Computed values

When Y4ZnSi3 (Pmm2, #25) is calculated with r2SCAN, the formation energy per atom is -0.78 eV/atom.

We ran r²SCAN+rVV10 on RbK3(TeO3)2 (P3) and found that its formation energy per atom is -1.69 eV/atom.